LAK + Landauer transport gives S substituting for Cu at the (211) twin boundary in θ-CuAl2 (2.71 solute atoms per nm²) (remark: the same calculation in r2SCAN missed its lab check on pure metals' clean boundaries; may include another fault beside the boundary; the solute changed the boundary's structure; may not be converged) a specific resistance added to the clean boundary's of 0.369 fΩ m², a specific resistance of 1.32 fΩ m², a mean electron reflection probability of 55.1 % and a Landauer conductance per area of 0.4186 ×10¹⁵ S/m².

ωB97M-V//ωB97X-D3(BJ) predicts that the gas-phase reaction Al(CH3CH(CH3)O)(CH3)2 + Si(O)(OSiH3)2 → Al(OSi(OSiH3)2(OCH(CH3)2))(CH3)2 (second reactant: a molecular model of a silanone, which is an Si=O; surface modeled: silica) (remark: not checked against measurements; the new group bends back onto the metal, which a surface may not allow) has a reaction enthalpy at 298 K of -339.0 kJ/mol, a Gibbs energy of reaction at 100 °C and 1 bar of -256.9 kJ/mol, a Gibbs energy of reaction at 200 °C and 1 bar of -235.1 kJ/mol, a Gibbs energy of reaction at 300 °C and 1 bar of -213.6 kJ/mol and a Gibbs energy of reaction at 400 °C and 1 bar of -192.4 kJ/mol.

HSE06 on r2SCAN geometries gives an O atom (bonded to 3 In; 2.78 Å from the defect) at an O vacancy holding one H (charge -1; as H on metal; the missing O was bonded to 3 In and 1 Ga; nearest metals Ga at 1.9 Å, In at 2.6 Å, In at 2.7 Å, In at 3.1 Å and Ga at 3.2 Å) in amorphous InGaZnO4 of low density (5.53 g/cm³) (remark: such values missed their lab check; a learned potential made the glass; metals trap two of the electrons, and in HSE06 such forms are almost never as stable as charge +1; includes a lasting rearrangement of the glass) a quadrupole coupling C_Q of ¹⁷O of 4.96 MHz.

rev-vdW-DF2//r2SCAN+rVV10 gives the reaction OH(surface) + 1/2 Cl2(g) → Cl(surface) + 1/2 O2(g) + 1/2 H2(g) on (2×1)-reconstructed Si(100) with OH/H-capped dimers (one of each per dimer, every OH on the same side of the row) after OH→Cl exchange of 3.4 per nm² (1.18 nm² cell) (remark: r2SCAN+rVV10 missed its lab check on metals) a mean reaction energy (from zero up to this coverage) of 1.36 eV.

one-shot HSE06 on r2SCAN+rVV10 orbitals and geometries gives an M-phase (P21/c) ZrO2 (011) film with 16 layers of metal ions and vacuum on both sides (bare) (remark: not checked against measurements; the k-mesh can miss a band edge) an ionisation energy (mean of both faces) of 7.03 eV, an electron affinity (mean of both faces) of 1.69 eV and a computed band gap (counting any surface states) of 5.34 eV.

r²SCAN gives Mo substituting for Rh at the Σ5 (310)[001] symmetric tilt grain boundary in CsCl-type RhAl (one solute atom per 0.84 nm²) (remark: not checked against measurements) a Rice-Wang change in the work of separation per solute atom (negative if embrittling) (solute left where the cleavage finds it) of 1.35 eV, a change in the work of separation per area (solute left where the cleavage finds it) of 0.26 J/m² and a free-surface segregation energy from a substitutional site in bulk RhAl (negative if bound) (solute left where the cleavage finds it) of 0.79 eV.

RPBE on rescaled rev-vdW-DF2 geometries gives a single substitutional Ta impurity in the surface plane of Ti(0001) (remark: the same calculation in rev-vdW-DF2 missed its lab check on pure metals; magnetic, but relaxed without spin; reference state: magnetic, but relaxed without spin) a segregation energy (from the like site 4.5 Å deep, negative if this site is favored) of 0.12 eV.

r²SCAN predicts that the (110) surface of AuAl2 (Fm-3m) (fluorite-type structure, 17.0 Å slab, relaxed in the 1×1 cell, cut between atomic planes 2.12 Å apart, with Au and Al outermost on both sides, for the Au atom 0.05 Å below the outermost atom) has an outward displacement from the bulk site of -0.06 Å, a lateral displacement from the bulk site of 0.00 Å, a Bader charge of -2.73 e and a shortest Au-Al distance of 2.565 Å.

r2SCAN+rVV10 predicts that RuCp2 adsorbed on diamond(100)-(2×1), with one H on each dimer atom (coverage 0.99 per nm², intact) has a net Bader charge on the adsorbate of -0.01 e and a vacuum level shift on adsorption of -0.08 eV.

LAK on r2SCAN geometries gives an In atom (bonded to 6 O; to 5 O without the defect; 3.92 Å from the defect) at interstitial H (charge -1; as H on metal; nearest metals Ga at 1.5 Å, In at 2.3 Å, In at 2.5 Å, In at 3.3 Å and Ga at 3.4 Å) in amorphous In-Ga-O with In:Ga = 3:1 (remark: such values missed their lab check, which had only other elements; a learned potential made the glass; usually not the lowest form at this charge; includes a lasting rearrangement of the glass) a quadrupole coupling C_Q of ¹¹⁵In of -289 MHz.

HSE06 on r2SCAN geometries gives a 3C-SiC crystal (F-43m) with 1.8×10²¹ arsenic atoms per cubic centimeter incorporated on 3.7% of its carbon sites (periodic array of neutral dopants, at the undoped r2SCAN lattice, no spin-orbit coupling) (remark: not checked against measurements) a Fermi level above the conduction band edge (undoped host with as many electrons in jellium) of 0.745 eV.

rev-vdW-DF2 predicts that the elementary step acac* → CH3C(O)CHC(CH2)O* + H* on the (111) surface of rhodium (acac: acetylacetonate) (remark: this method missed its lab check) has an activation barrier from the adsorbed reactant of 0.39 eV.